Simulation summary

| crystal | symmetry | theory | remark | result |
|---|---|---|---|---|
| GaAlNP | P3m1, trigonal | PET-OMAD-S (machine-learned potential) | - | Hill shear modulus 46.02 GPa; aggregate Young's modulus Y (VRH) 121.1 GPa; elastic constant C11 156.1 GPa; elastic constant C12 77.64 GPa; elastic constant C13 71.26 GPa; elastic constant C33 253.9 GPa |
| crednerite CuMnO2 | - | DFT-HSE06 | not the ground state | net magnetic moment μ 1.00 Bohr magnetons per atom |